Simulation summary

1. MoF₅/Mo(111): rev-vdW-DF2 (remark: this method missed its lab check on binding energies; some starts fell apart, so it may be short-lived) harmonic Gibbs free energy of adsorption at 10 Pa and 200 °C -3.45 eV, harmonic Gibbs free energy of adsorption at 10 Pa and 300 °C -3.15 eV, harmonic Gibbs free energy of adsorption at 10 Pa and 400 °C -2.85 eV
2. MoI3 adsorbed on Si-terminated tetragonal MoSi2(112): r²SCAN+rVV10//rev-vdW-DF2 (remark: the same calculation in rev-vdW-DF2 missed its lab check on binding energies) harmonic Gibbs free energy of adsorption at 10 Pa and 200 °C -4.00 eV, harmonic Gibbs free energy of adsorption at 10 Pa and 300 °C -3.70 eV, harmonic Gibbs free energy of adsorption at 10 Pa and 400 °C -3.40 eV
3. AlHCl₂/Ru(0001): optB88-vdW//rev-vdW-DF2 (remark: the same calculation in rev-vdW-DF2 missed its lab check on binding energies) harmonic Gibbs free energy of adsorption at 10 Pa and 200 °C -1.58 eV, harmonic Gibbs free energy of adsorption at 10 Pa and 300 °C -1.33 eV, harmonic Gibbs free energy of adsorption at 10 Pa and 400 °C -1.08 eV